DFT results

Al$_2$SbAs (space group I-42d), neutral V$_{Sb}$ center, Sb-rich limit by r2SCAN+rVV10 → formation energy E$_f$ 4.14 eV
KY$_2$CuS$_4$ (130) (space group Cmcm), top layer half a plane of Cu, then K by r²SCAN → surface energy 0.50 J/m2